{"formula": "gas-phase reaction Se(NMe2)2 + NH3 → Se(NH2)(NMe2) + HNMe2", "xc": "transition-state theory on CCSD(T)//ωB97M-V", "remark": "not checked against measurements; the barrier from the reactants' complex may be much higher", "log10 of the pseudo-first-order rate coefficient (s⁻¹) at 200 °C under 100 Pa of the co-reactant": -13.3, "log10 of the pseudo-first-order rate coefficient (s⁻¹) at 300 °C under 100 Pa of the co-reactant": -10.6, "log10 of the pseudo-first-order rate coefficient (s⁻¹) at 400 °C under 100 Pa of the co-reactant": -8.7}
{"formula": "gas-phase reaction Si(OiPr)4 + H2S → Si(OiPr)3(SH) + iPrOH", "xc": "transition-state theory on ωB97M(2)//PBE0-D3(BJ)", "remark": "not checked against measurements; the barrier from the reactants' complex may be much higher", "log10 of the pseudo-first-order rate coefficient (s⁻¹) at 200 °C under 100 Pa of the co-reactant": -12.8, "log10 of the pseudo-first-order rate coefficient (s⁻¹) at 300 °C under 100 Pa of the co-reactant": -10.2, "log10 of the pseudo-first-order rate coefficient (s⁻¹) at 400 °C under 100 Pa of the co-reactant": -8.4}